DFT results

Formula, System, Theory, Remark, C 1s core-level binding energy relative to E_F (calibrated against one experimental peak) [eV]
clean Ir(111), "C atom (in a molecule with no bond to the surface; bonded to 3 H and C; one of 4 alike) of intact adsorbed SiH3(NiPr2), 0.98 nm⁻² coverage", r²SCAN ΔSCF on r²SCAN+rVV10 geometries, "its lab check passed, but had no case like this; at best metastable, as a reacted form is lower", 283.50